crystal  space group  method  mean bond length between the Ag site and its 8 nearest neighbours [Å]
AgBr$_{2}$HMg  P2/m  DFT (PBEsol)  3.184